At the DFT-r2SCAN level, C on O's site next to Sc on Hf's site in HfO2 (space group Pca21) (charge +2, at a 3-fold site of O, C1 symmetry, atom: the defect's C, with 2 O, 1 Sc and 1 Hf as neighbours) shows a largest eigenvalue of the on-site force-constant matrix (all other atoms held fixed) of 37.4 eV/Å², an on-site force constant along the intermediate principal axis (all other atoms fixed) of 23.0 eV/Å² and a smallest eigenvalue of the on-site force-constant matrix with all other atoms held fixed of 12.9 eV/Å². According to HISS, Mg on Si's site next to a vacancy of O in α-quartz SiO2 (space group P3221) (net spin 1 μB at charge +1 and 0 μB at charge 0) (remark: the carrier changes its orbital on the way; such barriers missed their lab check, and real ones can be far lower) has a hole capture barrier from Marcus theory (initial charge state 0) of 0.04 eV. According to rev-vdW-DF2, the transition state for diffusion of N into the Mo(100) surface (1.3 N atoms/nm², between its most stable site on the surface and that up to 2.15 Å deep) has a signed vertical distance of N above the clean slab's top atoms of -2.14 Å, a distance from the nitrogen atom to its nearest molybdenum neighbor of 1.95 Å and a q_Bader(N) of -1.33 e. According to DD-PBE0 on HSE06 geometries, a scandium–fluorine defect pair (Sc_Hf–F_O) in Hf1 O4 Zr1 (space group Pc) (polar orthorhombic phase, Hf and Zr in alternate (001) planes, charge -1, spin 1/2, on the O site with 2 Hf and 1 Zr at a mean 2.11 Å, about C1 symmetry, nucleus: Zr with 7 O at 2.02 to 2.30 Å, 3.52 Å from the atom with the most spin) (remark: hardly checked against measurements for such a metal; the orbital term is left out, and may be large; the isotropic part lacks core polarization) has a ⁹¹Zr anisotropic hyperfine coupling constant b (A∥ = a + 2b) of 0.54 MHz. At the DFT-r2SCAN level, a Zn atom (bonded to 4 O; 3.19 Å from the defect) at an O vacancy holding one H (charge -1; as H on metal; the missing O was bonded to 1 In and 3 Zn; nearest metals Zn at 1.9 Å, Zn at 2.1 Å, Zn at 2.1 Å, In at 2.2 Å and Zn at 3.1 Å) in amorphous In-Zn oxide (In:Zn = 1:3) (remark: not checked against measurements; a learned potential made the glass; it may ionize in a larger cell; metals trap two of the electrons, and in HSE06 such forms are almost never as stable as charge +1; without the cell's charged background, about 0.2 eV higher per unit of positive charge; with the core hole its sign may differ) shows a ΔEB(Zn 1s, initial state) with respect to the pristine-film Zn average of 0.20 eV and a defect-induced initial-state shift in the Zn 1s binding energy of the same atom of 0.35 eV. At the rev-vdW-DF2 level, the band of the Si-H stretch of SiH bonded to two Cl and Si (one mode per cell) at the reacting site after the step SiHCl3(g) → SiHCl2* + Cl* (at the two atoms of one dimer (bare Si and bare Si)) on Si(001)-(2×1) surface terminated with chlorine except at the reaction site (2.4 nm² cell) (remark: not checked against measurements; the product may have lower forms) shows an absolute IR intensity A per cell (E-field perpendicular to the surface) of 0.1 km/mol. According to DFT-HSE06, interstitial F in amorphous In-Ga-Zn oxide (In:Ga:Zn = 2:1:3) (at a site where it rests at charge -1 as a fluoride ion, with F bonded to Zn at 2.06 Å, Zn at 2.06 Å, Fermi level at the conduction band minimum, against ½F2) (remark: a learned potential made the glass; not checked against measurements; one site in one model; includes a lasting rearrangement of the glass) has a formation energy of the defect in the -1 charge state of -3.03 eV. According to ωB97M-V//ωB97X-D3(BJ), the reactant complex (RC) for the ligand-exchange reaction Si(CH3)(OCH3)3 + Al(CH3)3 → Si(CH3)2(OCH3)2 + Al(CH3O)(CH3)2 in the gas phase (singlet) (remark: not checked against measurements) has a ΔH(298 K) relative to separated reactants of -82.8 kJ mol⁻¹.